Vacancy-mediated migration of Fe in RuSi (ruthenium monosilicide) in Pm-3m, #221 (on Si's site, paired with a vacancy of Si) was studied in r2SCAN (remark: this method missed its lab check), where its activation energy for diffusion with a frozen-in vacancy concentration equals 3.31 eV.
solid Ti(C9H15N2)(C5H5)Cl2 (C9H15N2 has SMILES CC(C)c1cc(C(C)C)[n-]n1) (molecular crystal, space group P21/c, 12 formula units per primitive cell) was studied in PBE0-D4//rev-vdW-DF2 (remark: the same calculation in rev-vdW-DF2 missed its lab check on differences between like compounds), where its magnitude of the static lattice energy (vibrations neglected) equals 113.0 kJ mol⁻¹, its sublimation enthalpy at 298 K from the static energy with a −2RT correction equals 108.0 kJ mol⁻¹ and its ΔE_disp (D4 part of the static sublimation energy) equals 112.4 kJ mol⁻¹.
The band of the bend of NH bonded to three Hf (mixed with the twist of NH2 bonded to two Hf; bend of OH bonded to three Hf; the lower in wavenumber of 2 such; 2 modes per cell) at the reacting site after the step N-H* + HfCl4 → N-HfCl3* + HCl on aminated monoclinic HfO2(001) with 3.8 bridging NH2 and 3.8 bridging OH per nm² (1.1 nm² cell) was studied in rev-vdW-DF2 (remark: such values missed their lab check in r2SCAN+rVV10; the product may have lower forms), where its intensity-weighted band center in the harmonic approximation equals 692 cm⁻¹.
Within optB88-vdW//rev-vdW-DF2, Al(CH3)3 adsorbed on Al/Co-terminated CoAl(110) precovered with 3.3 PF3 per nm² (0.91 nm² cell) (remark: the same calculation in rev-vdW-DF2 missed its lab check on clean surfaces; it may split as it lands) is found to have an adsorption energy ΔE_ads (exothermic negative) of -0.82 eV.
SiH3SiHSiH3 on the Ni/Si-terminated NiSi(010) surface (b < a < c setting) was studied in rev-vdW-DF2 (remark: the surface itself rearranges; an adsorbate has partly split; some starts fell apart, so it may be short-lived), where its d_max(Si-Si) within the adsorbate equals 2.90 Å.
Within DD-RSH-CAM, Zn at an interstitial site (Zn_i) in ordered Mg0.75Cd0.25Te in P-43m, #215 (an ordered alloy) (remark: a lower state may be missing; spin-orbit coupling matters here, and is left out; this method missed its lab check) is found to have a (2+/0) defect level above the top of the valence band of 2.09 eV and a (2+/0) defect level below the bottom of the conduction band of 1.26 eV.
Within ωB97M-V/SMD//B3LYP-D4 with no outer waters and a literature proton hydration energy, the aqueous equilibrium [Al(C10H13N2O8)(H2O)] ⇌ [Al(C10H12N2O8)]⁻ + H2O + H⁺ (ligand, in any protonation state: ethylenediaminetetraacetate) (remark: this method missed its lab check; the method's mean absolute error on like measurements is 4.1 log units) is found to have a pK_a at 25 °C of -5.2 and a standard molar Gibbs energy of reaction at 25 °C of -29.4 kJ mol⁻¹.
B at the Ga position paired with F at the N position (B_Ga–F_N) in wurtzite gallium mononitride in P6_3mc, #186 (charge +1, spin 1/2, about C1 symmetry, nucleus: N with 4 Ga at 1.93 to 1.96 Å, 1.96 Å from the atom with the most spin) was studied in PBEsol on HSE06 geometries (remark: this charge is never the stable one), where its isotropic part of the nitrogen-14 hyperfine tensor equals 35.9 MHz, its axial part b of the ¹⁴N hyperfine interaction (A∥ = a_iso + 2b) equals 2.67 MHz, its quadrupolar coupling constant CQ for nitrogen-14 equals 0.45 MHz and its local spin population from Voronoi analysis equals 0.067 electrons.
Within ωB97M-V/SMD//B3LYP-D4, Si-Si bond oxidation by H2O2 in water (silicon cluster model SiF3-SiH2F) (3 further explicit waters, etchant at 1 mol/L, multistep oxidation) (remark: this method missed its lab check; the change with temperature is unreliable) is found to have an activation free energy at 80 °C (largest rise from the reactants or any earlier minimum) of 50.0 kJ mol⁻¹ and a log10 k (Eyring, per bond, k in s⁻¹, 80 °C, 1 M etchant) of 5.5.
Within r2SCAN+rVV10, Sr at the Al position (Sr_Al) in ordered AlSb0.5As0.5 in P-4m2, #115 (an ordered alloy) is found to have a N_unpaired (q = +1) of 0.0, a N_unpaired (q = 0) of 1, a N_unpaired (q = -1) of 0.0 and a local magnetic moment on the Sr atom in charge state 0, within its PAW sphere of 0.03 μ_B.
An O atom (bonded to 1 In, 1 Ga and 1 Zn; 2.57 Å from the defect) at an O vacancy holding one H (charge -1; as H on metal; the missing O was bonded to 2 In and 2 Zn; nearest metals In at 1.7 Å, Zn at 1.9 Å, In at 2.1 Å, Zn at 2.4 Å and Ga at 3.4 Å) in InGaZnO4 quenched into the amorphous state at 3 K ps⁻¹ was studied in r2SCAN (remark: not checked against measurements; a learned potential made the glass; it may ionize in a larger cell; metals trap two of the electrons, and in HSE06 such forms are almost never as stable as charge +1; without the cell's charged background, about 0.2 eV higher per unit of positive charge; with the core hole its sign may differ), where its initial-state O 1s core-level binding energy shift relative to the O average in the defect-free film equals -0.29 eV and its initial-state O 1s core-level shift (CLS) from the same atom's binding energy in the pristine structure equals 0.00 eV.
Within r2SCAN, a freestanding 1.93 nm thick membrane with (111) surface orientation, made of TaC (tantalum(IV) carbide) in Fm-3m, #225 (15 atomic layers, both faces Ta-terminated, 300 K, current along [10-1], by projection on atomic spheres) is found to have a G_layer/G_total (ballistic, layer 7 from the top, Ta) of 11.9 % and a G_layer/G_total (ballistic, layer 8 from the top, C) of 3.5 %.
Within PBEsol ΔSCF on r2SCAN+rVV10 geometries, a surface O atom (bonded to H and 2 La; 0.2 Å above the adsorbate-free surface's top heavy atom) beside reacted XeF2 (split into Xe (with no bond to the surface) and 2 × F (on La)) on hydroxylated (0001) surface of hexagonal La2O3 with 10.0 OH groups per nm² (coverage 0.83 per nm²) (remark: its lab check passed, but had no case like this; one of several forms of this termination; the surface is metastable, as it has a lower form; the substrate's O line converged slowly; other products may be lower; a little less sure, as it converged slowly) is found to have an EB(O 1s) − EB(substrate O 1s) of 1.82 eV.
A Zn atom (bonded to 3 O; 3.78 Å from the defect) at an O vacancy (charge 0; the missing O was bonded to 1 Ga and 2 Zn; nearest metals Ga at 1.4 Å, Zn at 1.5 Å, Zn at 2.1 Å, Zn at 3.1 Å and In at 3.5 Å) in amorphous In-Ga-Zn oxide (In:Ga:Zn = 2:1:3) was studied in r2SCAN (remark: such values missed their lab check; a learned potential made the glass), where its zinc-67 quadrupolar coupling C_Q equals 51.6 MHz and its asymmetry parameter η of the electric field gradient tensor equals 0.06.
the reaction Ru(dmpd)2* → Ru(dmpd)* + dmpd* on Ru(0001) precovered with 1.3 dmpd per nm² (1.59 nm² cell, dmpd: 2,4-dimethylpentadienyl) was studied in r2SCAN+rVV10//rev-vdW-DF2 (remark: the same calculation in rev-vdW-DF2 missed its lab check on clean surfaces' barriers; any barrier to entering the layer is left out; the saddle is mainly another motion than the bond's breaking), where its transition-state energy referenced to the vapor-phase reactant equals -0.20 eV.
The 108 O atoms in amorphous In2O3 (defect-free, quenched sample 6) was studied in HSE06 on r2SCAN geometries (remark: such values missed their lab check; a learned potential made the glass), where its mean absolute C_Q(¹⁷O) (all sites) equals 3.22 MHz, its mean absolute value of C_Q (e²qQ/h) for ¹⁷O at the 31 sites bound to 3 metal centres equals 5.07 MHz and its mean absolute value of C_Q (e²qQ/h) for ¹⁷O at the 76 sites bound to 4 metal centres equals 2.47 MHz.